Calculated properties

Mn2F5 in C2/m | PBEsol+U, of the electrons alone, at long wavelengths | refractive index: 1.963 | birefringence: 0.918
potassium arsenite in Pbcm | HSE06 under pressure (with r2SCAN's cells and pressures) | least direct HSE06 gap's slope with the logarithm of the volume: 0.86 eV
YZrF7 in P21/m | DFT (PBE) | volume: 16.0 Å³/atom
CoCl2·2H2O in C2/m | DFT (r2SCAN) | calculated least direct gap: 1.68 eV